EuOH [R-3m], -3% biaxial strain in the (0001) plane / PBEsol / lowest optical phonon at the zone centre (negative if imaginary): 98.81 cm⁻¹
YSc2GaN4 [Cmmm] / PET-OMat-S (machine-learned potential) / lowest optical phonon at the zone centre (negative if imaginary): 32.54 cm⁻¹